Crystal & Space group & Theory & Result \\
\hline
Sr$_{4}$IrAu & P4/mmm & r²SCAN & electron occupation of the 5d subshell per iridium atom 9.0; iridium 5d band centre (filled states only, Fermi level at zero) -1.63 eV; electron occupation of the 5d subshell per gold atom 9.9; gold 5d band centre (filled states only, Fermi level at zero) -4.87 eV \\
CuIn$_{2}$SbO$_{6}$ & R3 & r²SCAN & B$_{0}$ 130 GPa \\